formula & system & functional & remark & smallest pseudocubic lattice constant [Å] & intermediate pseudocubic lattice constant [Å] & longest pseudocubic axis [Å] \\
\hline
P42/nmc tetragonal modification of ZrO$_2$ & pinned to the (001) surface mesh of the polar phase at -3% biaxial strain, own lowest-energy film orientation & LDA & not checked against measurements & 4.866 & 5.057 & 5.152 \\
antipolar orthorhombic (Pbca) HfO2 with Al on 6.25% of the cation sites and compensating vacancies on 1.56% of the O sites & stress-free, one quasi-random Hf30Al2O63 cell & PBEsol & not checked against measurements & 4.981 & 5.023 & 5.189 \\
Ni:Hf$_{0.5}$Zr$_{0.5}$O$_2$ in the antipolar Pbca phase, 9.38 cation% Ni, with compensating V_O on 4.69% of O sites & fully relaxed, single Zr$_{15}$Hf$_{14}$Ni$_3$O$_{61}$ SQS & LDA & not checked against measurements; an electronic state is unsure & 4.972 & 5.025 & 5.139 \\
monoclinic P21/c HfO$_2$ with 6.25% cation-site Ba doping and 3.12% of O sites vacant for charge compensation & epitaxially strained to the (001) plane of the polar phase at 0% biaxial strain, in its own lowest-energy orientation, single Hf$_{30}$Ba$_2$O$_{62}$ SQS & PBEsol & not checked against measurements & 5.016 & 5.273 & 5.341 \\
monoclinic P21/c HfO$_2$ with 6.25% cation-site Gd doping and 1.56% of O sites vacant for charge compensation & epitaxially strained to the (111) plane of the polar phase at +2% biaxial strain, in its own lowest-energy orientation, single Hf$_{30}$Gd$_2$O$_{63}$ SQS & r2SCAN & not checked against measurements & 4.986 & 5.146 & 5.319 \\
nonpolar orthorhombic Pbcn polymorph of HfO$_2$ at cation fractions of 6.25% Y and 6.25% Ta & fully relaxed, single Hf$_{28}$Y$_2$Ta$_2$O$_{64}$ SQS & LDA & not checked against measurements & 4.901 & 5.149 & 5.638 \\
polar orthorhombic ZrO$_2$ (space group Pca2_1) with 6.25% of the cations replaced by Y and 6.25% by Nb & epitaxially strained to the (001) plane of the polar phase at 0% biaxial strain, in its own lowest-energy orientation, single Zr$_{28}$Y$_2$Nb$_2$O$_{64}$ SQS & r2SCAN+rVV10 & not checked against measurements & 5.069 & 5.092 & 5.276 \\
monoclinic P21/c HfO$_2$ with 3.12% cation-site Ba doping and 1.56% of O sites vacant for charge compensation & fully relaxed, single Hf$_{31}$BaO$_{63}$ SQS & HSE06 & not checked against measurements & 5.132 & 5.203 & 5.311 \\
monoclinic P21/c Hf$_{0.5}$Zr$_{0.5}$O$_2$ with 6.25% cation-site La doping and 1.56% of O sites vacant for charge compensation & epitaxially strained to the (001) plane of the polar phase at -1% biaxial strain, in its own lowest-energy orientation, single Hf$_{15}$Zr$_{15}$La$_2$O$_{63}$ SQS & PBEsol & not checked against measurements & 5.010 & 5.219 & 5.327 \\
monoclinic P21/c ZrO$_2$ with 18.8% cation-site Sc doping and 4.69% of O sites vacant for charge compensation & fully relaxed, single Zr$_{26}$Sc$_6$O$_{61}$ SQS & r2SCAN+rVV10 & not checked against measurements & 5.153 & 5.187 & 5.289 \\
tetragonal polymorph of ZrO$_2$ (P42/nmc) with 6.25% of its cation sites taken by Ba and 6.25% by W & fully relaxed, single Zr$_{28}$Ba$_2$W$_2$O$_{64}$ SQS & r2SCAN+rVV10 & not checked against measurements; the tetragonal cell is distorted, and is tetragonal only on average & 5.141 & 5.166 & 5.246 \\
Ca:Hf$_{0.5}$Zr$_{0.5}$O$_2$ in the antipolar Pbca phase, 3.12 cation% Ca, with compensating V_O on 1.56% of O sites & epitaxially strained to the (001) plane of the polar phase at 0% biaxial strain, in its own lowest-energy orientation, single Zr$_{16}$Hf$_{15}$CaO$_{63}$ SQS & r2SCAN+rVV10 & not checked against measurements & 5.045 & 5.076 & 5.253 \\